{"formula": "Si-N cleavage reaction in silicon nitride wet etching by aqueous H2PO4⁻ (model cluster Si(NH2)F2-NHSiH3)", "case": "microsolvated by 3 extra waters, 1 mol/L etchant, associative route", "xc": "LC-ωPBE-D3(BJ)/SMD//B3LYP-D4", "remark": "this method missed its lab check; the change with temperature is unreliable; probably overstates the barrier, as another protonated group would leave first; ωB97M-V's Si-N barriers are far below those from measured etch rates", "log10 of the reaction rate per bond in 1/s from the Eyring equation at 80 °C with 1 M etchant": 6.9, "log10 of the reaction rate per bond in 1/s from the Eyring equation at 160 °C with 1 M etchant": 6.4}
{"formula": "hydroxylated rutile-phase SnO2(110) bearing 4.7 terminal and 4.7 bridging OH groups per nm²", "case": "reaction O-Ga(NMe2)2* + H2O → O-Ga(NMe2)(OH)* + HNMe2 (co-reactant's ligand exchange; following O-H* + Ga(NMe2)3 → O-Ga(NMe2)2* + HNMe2; the grafted Ga is bonded to one O and one OH of the surface), slab model with a 1.29 nm² lateral cell", "xc": "rev-vdW-DF2//r2SCAN+rVV10", "remark": "not checked against measurements; sensitive to the slab's thickness; the reference surface relaxed to a lower form; the starting surface has a lower form; the surface rearranged as it relaxed", "desorption energy of the gaseous product [eV]": 1.81}
{"formula": "A-La2O3", "case": "complex formed by substitutional Ge on the La site and a missing O atom, charge 0, spin 1/2, on the O site with 4 La at a mean 2.39 Å, about Cs symmetry, nucleus: La with 7 O at 2.34 to 2.94 Å, 3.89 Å from the atom with the most spin, mean of 2 alike", "xc": "DD-PBE0 on HSE06 geometries", "remark": "this charge is never the stable one", "N↑ − N↓ in the atom's Voronoi cell [electrons]": 0.015}
{"formula": "α-quartz SiO2", "sg": "P3221", "case": "C on Si's site next to interstitial K, charge 0, spin 1/2, about C1 symmetry, nucleus: Si with 4 O at 1.60 to 1.64 Å, 2.67 Å from the atom with the most spin", "xc": "PBEsol on HSE06 geometries", "remark": "the isotropic part lacks core polarization", "²⁹Si isotropic hf coupling (Axx + Ayy + Azz)/3 [MHz]": -15.9, "anisotropic HF interaction constant b for ²⁹Si (defined by A∥ = a + 2b) [MHz]": -2.01}
{"formula": "a shorted capacitor of wurtzite Al0.67Sc0.33N (0001) between Pt(111) electrodes", "case": "8 cation planes thick, ordered alloy with zigzag chains of the rarer cation, fcc Pt strained to fit the film, abrupt single-domain model, with Al in place of the metal of the electrode's first plane at its top interface, at the top electrode", "xc": "TASK on r2SCAN+rVV10 geometries", "remark": "the same calculation in r2SCAN+rVV10 missed its lab check; an electrode reconstructed; includes any change in the interface's bonding", "ΔΦB for electrons (P away from electrode − P toward electrode) [eV]": 0.88}
{"formula": "the aqueous cleavage of the In-Sb bond of In(OH)2(H2O)-SbH2 (a cluster model of InSb) by HCl", "case": "3 further explicit waters, etchant at 1 mol/L, its parts already together, a path on which the metal first binds the new group", "xc": "ωB97M-V/C-PCM//B3LYP-D4", "remark": "this method missed its lab check; includes the metal's uptake of water; the metal may hold too few waters", "Gibbs free energy change at 25 °C from the separated reactants to the second intermediate, with the bond intact and a new non-water ligand on the metal center [kJ mol⁻¹]": -12.2}
{"formula": "HfO2", "sg": "Pca21", "case": "Zr on Hf's site next to interstitial O, charge -1, spin 1/2, about C1 symmetry", "xc": "r2SCAN on HSE06 geometries", "remark": "this charge is never the stable one; the electron may be partly the host's own", "N↑ − N↓ summed over all Hf atoms [electrons]": -0.03, "N↑ − N↓ summed over all O atoms [electrons]": 1.00, "N↑ − N↓ summed over all Zr atoms [electrons]": 0.02}
{"formula": "CN_ad → Cad + N_ad on Co/Si-terminated CoSi2(110)", "xc": "r2SCAN+rVV10//rev-vdW-DF2", "remark": "not checked against measurements", "energy of reaction with all species adsorbed separately [eV]": 0.25}
{"formula": "c-Si", "case": "complex formed by a substitutional S impurity and an interstitial F atom, charge 0, spin 1/2, about Cs symmetry, nucleus: Si with 1 F at 1.62 Å and 3 Si at 2.32 to 2.33 Å, 4.42 Å from the atom with the most spin", "xc": "r2SCAN on HSE06 geometries", "remark": "probably depends on the cell's size; sensitive to the k-mesh", "N↑ − N↓ in the atom's Voronoi cell [electrons]": 0.021}
{"formula": "fluorinated wurtzite ZnO(10-10) (F coverage 11.9 nm⁻²)", "case": "surface Zn atom (bonded to 2 F and O, and to N of the adsorbate; 0.2 Å below the adsorbate-free surface's top heavy atom) beside intact adsorbed aniline, surface coverage 0.75 nm⁻²", "xc": "r2SCAN on r2SCAN+rVV10 geometries", "remark": "the surface is metastable, as it has a lower form; a bond of the surface opens", "ground-state Bader charge of Zn [e]": 1.37, "Bader charge on Zn in the core-hole state, including the charge of the hole [e]": 1.95}
{"formula": "beta-Si3N4", "sg": "P63/m", "case": "complex formed by substitutional B on the Si site and Si on the N site, N site in a shell of 3 Si, mean radius 1.73 Å, charge states 0 and -1 with net moments of 0 μB and 1 μB respectively", "xc": "HISS", "remark": "the same atoms are lower as another defect; one charge is never the lowest (negative U); such values missed their lab check", "E(q = 0, Req of q = -1) − E(q = 0, Req of q = 0) [eV]": 1.14, "Huang-Rhys parameter for charge state 0, from the relaxed geometry of charge state -1": 21, "effective vibrational energy ħΩ of the charge 0 state along the 0/-1 configuration coordinate [meV]": 49, "E(q = -1, Req of q = 0) − E(q = -1, Req of q = -1) [eV]": 1.64, "Huang-Rhys parameter for charge state -1, from the relaxed geometry of charge state 0": 41, "effective vibrational energy ħΩ of the charge -1 state along the 0/-1 configuration coordinate [meV]": 37}
{"formula": "defect complex of C_O and H near the interface of amorphous Al2O3 on amorphous InGaZnO4", "case": "6.3 Å into the a-InGaZnO4 from interface 2", "xc": "r²SCAN", "remark": "one site in one model; a metastable level in HSE06; the glass itself may hold the carrier; the passivant doesn't stay bonded at the defect; includes a wider rearrangement of the stack; the same calculation in HSE06 missed its lab check", "thermodynamic transition level ε(+4/+3) relative to the valence band maximum of amorphous InGaZnO4 [eV]": 0.97}
{"formula": "amorphous In-Zn-O with In:Zn = 1:5", "case": "In atom (bonded to 5 O; to 6 O without the defect; 2.82 Å from the defect) at interstitial H (charge -1; as H on metal; nearest metals Zn at 1.7 Å, In at 1.9 Å, In at 2.8 Å, Zn at 2.8 Å and Zn at 2.9 Å)", "xc": "LAK on r2SCAN geometries", "remark": "such values missed their lab check, which had only other elements; a learned potential made the glass; usually not the lowest form at this charge", "¹¹⁵In nuclear quadrupole coupling constant (C_Q) [MHz]": -196}
{"formula": "surface reaction Si2H6_ads → SiH3SiH2_ads + H_ads on Mo(321) with 7.2 × 10¹⁴ cm⁻² of preadsorbed Cl", "case": "slab area 1.11 × 10⁻¹⁴ cm² per cell", "xc": "harmonic transition-state theory on r2SCAN+rVV10//rev-vdW-DF2", "remark": "the same calculation in rev-vdW-DF2 missed its lab check on clean surfaces' barriers; the layer rearranges into a higher form than its reference, and a lower one may exist; an adsorbed state may be short-lived; it may split as it lands", "200 °C forward rate constant, log10(k/s⁻¹)": 11.9, "300 °C forward rate constant, log10(k/s⁻¹)": 12.1, "400 °C forward rate constant, log10(k/s⁻¹)": 12.2}
{"formula": "rutile GeO2", "case": "substitutional Mo on the Ge site, charge +1, spin 1/2, about D2h symmetry, nucleus: O with 3 Ge at 1.88 to 1.92 Å, 3.45 Å from the atom with the most spin, mean of 4 alike", "xc": "r2SCAN on HSE06 geometries", "remark": "in a test radical the isotropic part was over 25% off the all-electron value", "a_iso(¹⁷O) [MHz]": -5.35, "axial component of the ¹⁷O hyperfine tensor, (A∥ − A_iso)/2 [MHz]": -1.07}
{"formula": "amorphous In-Ga-Zn oxide (In:Ga:Zn = 1:4:1)", "case": "O atom (bonded to 3 Ga; 2.81 Å from the defect) at an O vacancy (charge +2; the missing O was bonded to 2 Ga and 1 Zn; nearest metals Ga at 1.9 Å, Zn at 2.1 Å, Ga at 2.6 Å, Ga at 3.4 Å and Ga at 3.4 Å)", "xc": "r²SCAN", "remark": "not checked against measurements; a learned potential made the glass; includes a lasting rearrangement of the glass; without the cell's charged background, about 0.2 eV higher per unit of positive charge; with the core hole its sign may differ", "O 1s BE shift (initial state only) vs. mean O BE of the defect-free film [eV]": 0.46, "O 1s binding energy shift without final-state effects, relative to the same atom in the absence of the defect [eV]": 0.26}
{"formula": "C diffusion along the Σ3(112)[1-10] symmetric tilt GB in fcc Cu", "xc": "r²SCAN", "remark": "this method missed its lab check", "Arrhenius activation energy for diffusion along [1-10], including any point-defect formation term [eV]": 0.54, "Arrhenius activation energy for diffusion along [11-1], including any point-defect formation term [eV]": 1.35, "change in diffusion activation energy from bulk to boundary (direction of lowest activation energy) [eV]": -0.62, "effective boundary activation energy with segregation, Qgb + E_seg, minus the bulk activation energy (lowest-Q direction) [eV]": -1.19}
{"formula": "hydroxylated α-Al2O3(1-102) with 4.1 terminal and 4.1 bridging OH per nm²", "case": "ordered monolayer of the aminosilane C22H49NSi (O-H* + R-SiMe2(NMe2) → O-SiMe2R* + HNMe2, R = octadecyl)", "xc": "optB88-vdW on rev-vdW-DF2 geometries", "remark": "this kind of calculation missed its lab check", "grafting density σ with the lower energy per molecule (tested at 2.05 and 2.74) [molecules/nm²]": 2.05}
{"formula": "the reaction Si2H6* → SiH3SiH2* + H* on Rh(111) precovered with 1.3 hfac per nm²", "case": "1.57 nm² cell, hfac: hexafluoroacetylacetonate", "xc": "harmonic transition-state theory on rev-vdW-DF2", "remark": "this method missed its lab check on clean surfaces' barriers; it may split as it lands; no saddle was found on the path; further bonds break past the saddle", "200 °C forward rate constant, log10(k/s⁻¹)": 12.9, "300 °C forward rate constant, log10(k/s⁻¹)": 13.0, "400 °C forward rate constant, log10(k/s⁻¹)": 13.1}
{"formula": "acid hydrolysis of the Si–Ge bond in the SiGe cluster model SiH(GeH3)2-GeH3 by aqueous H3O⁺", "case": "direct reaction in 1 M etchant without forming an adduct, 3 extra explicit solvent waters", "xc": "PBE0-D3(BJ)/SMD//B3LYP-D4", "remark": "this method missed its lab check; probably too high, as the hydronium must stay beside the bond; ωB97M-V's barriers for Ge and SiGe are far above those from measured etch rates", "largest free energy barrier at 25 °C measured from the reactants or any preceding minimum [kJ mol⁻¹]": 170.7, "log10 of the reaction rate per bond in 1/s from the Eyring equation at 25 °C with 1 M etchant": -17.1}
{"formula": "zinc blende AlN co-doped with 8.33% Sr and 8.33% Hf on the cation sites", "case": "fully relaxed, single Al40Sr4Hf4N48 SQS", "xc": "r²SCAN", "remark": "not checked against measurements", "unit-cell dimension a [Å]": 4.507}
{"formula": "heavily doped AlAs (F-43m) with 1.56% substitution of Al by Ge ([Ge] = 3.4×10²⁰ cm⁻³)", "case": "periodic charge-neutral doping, pristine r2SCAN lattice constants, SOC not included", "xc": "TASK on r2SCAN geometries", "remark": "not checked against measurements; one dopant per cell can't show mixed charge states", "number of mobile carriers per dopant in the bands of the host": 0.00}
{"formula": "wurtzite GaN", "sg": "P63mc", "case": "complex formed by substitutional B on the Ga site and substitutional Fe on the Ga site, charge -1, spin 2, about C1 symmetry, nucleus: B with 4 N at 1.59 to 1.70 Å, part of the defect, 3.13 Å from the atom with the most spin", "xc": "HSE", "remark": "in a test radical the isotropic part was over 25% off the all-electron value", "A(¹¹B) principal value (smallest in magnitude) [MHz]": -0.18, "intermediate-magnitude principal value of the ¹¹B hyperfine tensor [MHz]": -0.27, "largest-magnitude principal value of A(¹¹B) [MHz]": 2.12, "part of the ¹¹B hyperfine constant a_iso due to core-electron spin polarization [MHz]": 0.02}
{"formula": "structurally amorphous Ru72W18C10", "case": "quenched from the melt", "xc": "r2SCAN on PBEsol geometries", "remark": "one sample is partly crystalline; a learned potential made the glass", "Ru share of the Fermi-level PDOS (approx.) [%]": 86, "W share of the Fermi-level PDOS (approx.) [%]": 13, "C share of the Fermi-level PDOS (approx.) [%]": 1}
{"formula": "rs-AlN with 12.5 cation% Li and 12.5 cation% V", "case": "fully relaxed, single Al36Li6V6N48 SQS", "xc": "r2SCAN+rVV10", "effective coordination number of aluminum": 5.8, "average bond length lav of Al [Å]": 2.014, "effective coordination number of vanadium": 4.5, "average bond length lav of V [Å]": 1.907, "effective coordination number of lithium": 5.9, "average bond length lav of Li [Å]": 2.104}
{"formula": "amorphous phase of In-Ga-Zn-O with 4:2:3 cation stoichiometry", "case": "O atom (bonded to 2 Ga and 2 Zn; 3.05 Å from the defect) at an O vacancy holding one H (charge -1; as H on metal; the missing O was bonded to 2 In and 2 Zn; nearest metals In at 1.7 Å, In at 2.1 Å, Zn at 2.3 Å, Zn at 2.3 Å and In at 3.2 Å)", "xc": "r²SCAN", "remark": "such values missed their lab check; a learned potential made the glass; metals trap two of the electrons, and in HSE06 such forms are almost never as stable as charge +1; the sign means little, as η is near 1", "¹⁷O quadrupolar coupling constant C_Q [MHz]": -2.75, "electric field gradient asymmetry parameter": 0.99}
{"formula": "Si at the coincidence interface of Mo(110) with β-Si3N4(0001)", "case": "one solute atom per 1.05 nm², matched at 15:2 surface cells, rotated by 19.5°, Si3N4 strained by 3.6% and 1.5%", "xc": "RPBE", "remark": "the same calculation in r2SCAN missed its lab check; an idealized interface, with no sites tried inside the Si3N4; the fracture surfaces are metastable; the parted face has a broken bond, near which the guest sits; includes a transfer of charge that parted faces wouldn't have", "change in ideal work of separation per segregant atom, Rice-Wang thermodynamic model, segregant on the Si3N4 fracture surface (negative if embrittling) [eV]": -0.35}
{"formula": "surface reaction Si2H6* → SiH3SiH2* + H* on the (110) face of CsCl-type RuSi with mixed Ru–Si termination and 2.1 preadsorbed C(CH2)3 per nm²", "case": "0.97 nm² cell, tmm: trimethylenemethane", "xc": "harmonic transition-state theory on RPBE//rev-vdW-DF2", "base-10 logarithm of the reaction probability per incident gas molecule at 300 °C, if not blocked by the layer": 0.0}
{"formula": "isolated In atom on substrate-free 1H-WSe2 single layer with two side-by-side through-thickness Se divacancies", "xc": "RPBE on r2SCAN+rVV10 geometries", "remark": "the same calculation in r2SCAN+rVV10 missed its lab check", "most favorable site energy, adatom on the perfect sheet as reference [eV]": -1.31}
{"formula": "W transport along the (11-22)/[1-100] symmetric tilt grain boundary in hexagonal close-packed Ru", "xc": "GGA-PBEsol", "remark": "the same calculation in r2SCAN missed its lab check", "energy of substitutional W relative to the lowest-energy W configuration there [eV]": 0.00, "energy difference between the substitutional W–vacancy pair on Ru sites and the most stable state of W there [eV]": 2.43}
{"formula": "amorphous In-Ga-O with In:Ga = 1:5", "case": "H atom (neighbours Ga at 1.58 Å (which has 3 O); nearest O at 2.62 and 2.67 Å; H at 2.23 Å) at an O vacancy holding two H (charge 0; as two H on metals; the missing O was bonded to 3 Ga; nearest metals Ga at 1.9 Å, Ga at 2.0 Å, Ga at 2.1 Å, Ga at 3.7 Å and Ga at 3.9 Å)", "xc": "HSE06 on r2SCAN geometries", "remark": "such values missed their lab check, which had only other elements; a learned potential made the glass", "C_Q (e²qQ/h) of ²H [MHz]": 0.072, "electric field gradient asymmetry parameter": 0.13}
{"formula": "bare (-111) surface of monoclinic ZrO2", "case": "etch step NF3(g) → 2 F (each on 1 Zr) + F (on 2 Zr) + N (on 1 O), which forms NO, with the surface's Zr-O and Zr-O parted, where the NO is held as a cation (NF3 breaking its N-F bond), periodic surface cell, 1.33 nm² in area", "xc": "r2SCAN+rVV10", "Bader charge of the reacting Zr atom at the transition state [e]": 2.65, "Bader charge of the reacting O atom at the transition state [e]": -1.17, "Bader charge of the reacting N atom at the transition state [e]": 0.87, "Bader charge of the reacting F atom at the transition state [e]": -0.48}